First-principles data

CdZn3STe3 (Pm, no. 6)
functional: DD-r²SCANH
calculated largest eigenvalue gap in the neighborhood of the Fermi level: 2.097 eV
calculated energy separation between the highest filled and lowest empty states: 2.097 eV

pyrite-type GeN2, O-on-N substitution (O_N), 1 of 16 replaced
functional: HSE06
calculated largest eigenvalue gap in the neighborhood of the Fermi level: 2.082 eV
calculated energy separation between the highest filled and lowest empty states: 2.082 eV
M_tot per cell: 1 Bohr magnetons
max. atomic spin moment ms: 0.559 Bohr magnetons

cubic BaF2 (Fm-3m, no. 225)
functional: r²SCAN+D3(BJ)
calculated largest eigenvalue gap in the neighborhood of the Fermi level: 7.452 eV
calculated energy separation between the highest filled and lowest empty states: 7.452 eV
experiment: band gap 11.0 eV (cubic fluorite)

Li2Ba2PSb (P-6m2, no. 187)
functional: rMGGAC
calculated largest eigenvalue gap in the neighborhood of the Fermi level: 1.410 eV
calculated energy separation between the highest filled and lowest empty states: 1.410 eV

BaAl2S4 (P4/nbm), neutral S vacancy, 28-atom cell
functional: EV93
calculated largest eigenvalue gap in the neighborhood of the Fermi level: 2.715 eV
calculated energy separation between the highest filled and lowest empty states: 2.715 eV
experiment: undoped BaAl2S4 (cubic, Pa-3): band gap 4.1 eV

KScTl2I6 (R3, no. 146), Cl-on-I substitution (Cl_I) (site 1 of 2), 1 of 18 replaced
functional: r²SCAN
calculated largest eigenvalue gap in the neighborhood of the Fermi level: 2.601 eV
calculated energy separation between the highest filled and lowest empty states: 2.601 eV

CdMn2Br6, neutral vacant Cd site (Va_Cd) in a sheet, 36-atom simulation cell
functional: HSEsol
calculated largest eigenvalue gap in the neighborhood of the Fermi level: 3.452 eV
M_tot per cell: 38 Bohr magnetons
max. atomic spin moment ms: 4.583 Bohr magnetons

MgHfO3 (R-3, no. 148), neutral Mg-on-Hf antisite (Mg_Hf), 70-atom simulation cell
functional: r²SCAN
calculated largest eigenvalue gap in the neighborhood of the Fermi level: 5.231 eV
calculated energy separation between the highest filled and lowest empty states: 0.000 eV

ordered Ag2Se0.25Te0.75 (P1, no. 1)
functional: LMBJ
calculated largest eigenvalue gap in the neighborhood of the Fermi level: 0.501 eV
calculated energy separation between the highest filled and lowest empty states: 0.501 eV

Sr2OsH6 (Fm-3m, no. 225), La-on-Sr substitution (La_Sr), 1 of 8 replaced
functional: HSE06
calculated largest eigenvalue gap in the neighborhood of the Fermi level: 3.434 eV
calculated energy separation between the highest filled and lowest empty states: 0.000 eV

K2ScSbTe4 (P2/m, no. 10), neutral Sb-on-Sc antisite (Sb_Sc), 32-atom simulation cell
functional: DD-r²SCANH
calculated largest eigenvalue gap in the neighborhood of the Fermi level: 1.830 eV
calculated energy separation between the highest filled and lowest empty states: 1.830 eV

Y2SSe2 (Cmcm, no. 63)
functional: DD-RSH-CAM
calculated largest eigenvalue gap in the neighborhood of the Fermi level: 1.466 eV
calculated energy separation between the highest filled and lowest empty states: 1.466 eV

Sc2GaAlN4 (I-4, no. 82)
functional: HISS
calculated largest eigenvalue gap in the neighborhood of the Fermi level: 4.574 eV
calculated energy separation between the highest filled and lowest empty states: 4.574 eV

GaAl5As5Sb (P3m1, no. 156)
functional: DD-RSH-CAM
calculated largest eigenvalue gap in the neighborhood of the Fermi level: 1.096 eV
calculated energy separation between the highest filled and lowest empty states: 1.096 eV

spinel ZnGa2O4 (Fd-3m), Re substituting for Zn, 1 in 4
functional: TASK
calculated largest eigenvalue gap in the neighborhood of the Fermi level: 3.567 eV
calculated energy separation between the highest filled and lowest empty states: 0.000 eV

In2Ga2Se3Te (Pm, no. 6), neutral vacant Ga site (Va_Ga) (site 4 of 4), 32-atom simulation cell
functional: HSE06+D3(BJ)
calculated largest eigenvalue gap in the neighborhood of the Fermi level: 0.786 eV
calculated energy separation between the highest filled and lowest empty states: 0.000 eV

Rb3CoH6 (Fm-3m)
functional: LMBJ
calculated largest eigenvalue gap in the neighborhood of the Fermi level: 4.038 eV
calculated energy separation between the highest filled and lowest empty states: 4.038 eV

zinc-blende MgSe (F-43m), Rh substituting for Mg, 3.7% Rh
functional: DD-RSH-CAM
calculated largest eigenvalue gap in the neighborhood of the Fermi level: 3.702 eV
calculated energy separation between the highest filled and lowest empty states: 3.702 eV
M_tot per cell: 3 Bohr magnetons
max. atomic spin moment ms: 2.142 Bohr magnetons
experiment: undoped MgSe (zincblende, F-43m): band gap 4.0 eV

MgAl2O4 spinel, Ti-on-Mg substitution (Ti_Mg), 1 of 8 replaced
functional: DD-r²SCANH
calculated largest eigenvalue gap in the neighborhood of the Fermi level: 4.989 eV
calculated energy separation between the highest filled and lowest empty states: 4.200 eV
M_tot per cell: 2 Bohr magnetons
max. atomic spin moment ms: 1.470 Bohr magnetons

B5P2AsSb2 (Imm2, no. 44), Si-on-Sb substitution (Si_Sb) (site 1 of 2), 1 of 10 replaced
functional: r²SCAN+rVV10
calculated largest eigenvalue gap in the neighborhood of the Fermi level: 0.507 eV
calculated energy separation between the highest filled and lowest empty states: 0.000 eV

ordered Mg0.5Hg0.5Te (P-4m2, no. 115), neutral vacant Mg site (Va_Mg), 32-atom simulation cell
functional: PBEsol
calculated largest eigenvalue gap in the neighborhood of the Fermi level: 0.552 eV
calculated energy separation between the highest filled and lowest empty states: 0.000 eV

In6AlSb7 (R3, no. 146)
functional: evGW0@r²SCAN
calculated largest eigenvalue gap in the neighborhood of the Fermi level: 0.551 eV
calculated energy separation between the highest filled and lowest empty states: 0.551 eV

Cs4HClBr2 (P2/m, no. 10), neutral vacant Br site (Va_Br) (site 2 of 2), 32-atom simulation cell
functional: HSE06
calculated largest eigenvalue gap in the neighborhood of the Fermi level: 2.812 eV
calculated energy separation between the highest filled and lowest empty states: 0.693 eV
M_tot per cell: 1 Bohr magnetons
max. atomic spin moment ms: 0.018 Bohr magnetons

orthorhombic MgSiN2 (Pna21), Mo substituting for Si, 1 in 8
functional: DD-r²SCANH
remark: doubtful
calculated largest eigenvalue gap in the neighborhood of the Fermi level: 3.373 eV
experiment: undoped MgSiN2 (Pna21): band gap 5.6 eV (X-ray emission and absorption)